DFT results

Cu3VSeS3 (space group No. 31) was studied in r²SCAN+rVV10, where its heat of formation equals -0.57 eV atom⁻¹. LiSi3B2 (space group No. 8) was studied in r²SCAN, where its theoretical density equals 2.46 g/cm3, its energy above the convex hull of competing phases equals 216 meV per atom, its energy of cohesion equals 4.59 eV atom⁻¹ and its total DOS at the Fermi energy equals 0.28 per eV per atom. Within Boltzmann equation in r²SCAN, Cs6Cr7Te10 (space group Amm2) (temperature: 300) (remark: without scattering by spins) is found to have a lattice thermal conductivity (κxx + κyy + κzz)/3 at 300 K (r2SCAN, BTE) of 0.39 W/(m·K), a minimum principal component of κph(300 K) from the BTE at the r²SCAN level of 0.25 W/(m·K) and a κph anisotropy ratio (max/min, 300 K, r2SCAN-BTE) of 1.97. InS (space group No. 64) was studied in a fit to the RPA's screening (on r²SCAN's bands), where its screening wavenumber equals 1.25 Å⁻¹. HfTiNi2InBi (space group I-4) (temperature: 300) was studied in Boltzmann equation in PET-MAD, on a structure that the potential relaxed and DFT didn't, where its relative coherence contribution to the lattice thermal conductivity at 300 K (BTE, machine-learned potential) equals 2.00 %, its proportion of heat-carrying phonon scattering due to 4-phonon interactions at 300 K (Peierls-Boltzmann equation, machine-learning force field) equals 6.0 %, its MLIP-BTE mean free path Λ50 at 50% thermal conductivity accumulation at 300 K equals 44.1 nm, its κph(300 K) along a from Boltzmann transport with a machine-learned force field equals 8.63 W/(m·K), its bb component of the lattice thermal conductivity tensor at 300 K (BTE with MLIP force constants) equals 8.63 W/(m·K) and its lattice thermal conductivity along [001] at 300 K obtained by solving the BTE with MLIP force constants equals 6.50 W/(m·K). monoclinic Gd2Mo3O12 was studied in HSE06, where its calculated direct gap Eg^dir equals 4.70 eV and its calculated E_gap with SO coupling equals 4.69 eV. Within TASK, SrZrN2 (space group No. 166) is found to have a calculated Eg,dir^TASK − Eg,fund^TASK of 0.52 eV. Ac4SbS3 (space group C2/m) was studied in r²SCAN, where its cell volume per atom equals 31.0 Å3/atom. Within AMSET without the carriers' screening of phonons (r²SCAN's bands fitted to HSE06's, with spin-orbit coupling), cinnabar-type HgSe (temperature: 600, bands: hse06, carriers: electrons, doping: 19) is found to have an AMSET electron drift mobility at T = 600 K of 25 cm2/V·s, a second-best-axis μn at 600 K computed with AMSET of 20 cm2/V·s, a Fröhlich scattering fraction for electrons in the impurity-free crystal at 600 K of 98 %, an inverse electron lifetime due to polar phonons in the impurity-free crystal at 600 K of 177.2 per ps, an AMSET-calculated mobility at 600 K for an electron concentration of 10¹⁹ cm⁻³ of 25 cm2/V·s and an electrical conductivity σ calculated with AMSET for 10¹⁹ cm⁻³ electron doping at 600 K of 40 S/cm. ScMn4Co8Ga3 (space group No. 221) was studied in r²SCAN, where its net magnetization equals 1.22 Bohr magnetons per atom. Within r²SCAN, TiRe3Ru2B9 (space group No. 189) is found to have a cell volume per atom of 9.7 Å3/atom. Within r²SCAN, Sc3GaZr3O12 (space group No. 146) is found to have a heat of formation of -3.55 eV atom⁻¹.